When a gain peak (mostly the Hf-H stretch of HfH bonded to two Cl and two O) in the infrared difference spectrum (after less before, reacting groups only, field normal to the surface, 20 cm-1 line width) of the step O-HfCl3* + H2 → O-HfHCl2* + HCl (earlier: HfCl4 binds at O-H and loses Cl as HCl) on Q³ α-cristobalite SiO2(101) surface (4.9 SiOH nm⁻²) (in-plane cell area of 1.6 nm²) is calculated with r²SCAN+rVV10 (remark: not checked against measurements; the product may have lower forms), the infrared intensity gained (per cell, as that of one line of the same height) is 1.6 km/mol.